| formula | space group | functional | result |
|---|---|---|---|
| N2TiZn | Pna21, no. 33 | HSE06 hybrid DFT | theoretical smallest direct band-gap energy Eg,dir 3.98 eV |
| S12Sb2Sc2Ti3 | C2/m, no. 12 | HSE06+D3 | theoretical smallest direct band-gap energy Eg,dir 0.77 eV; crystal density 3.50 g/cm3; E_hull (compound itself excluded from the hull) 65 meV/atom |
| Na2Mg3F8 | C2/m | HSE06 hybrid DFT | theoretical smallest direct band-gap energy Eg,dir 9.18 eV |
| AsKMn | P4/nmm, no. 129 | HSE06 hybrid DFT | theoretical smallest direct band-gap energy Eg,dir 1.87 eV |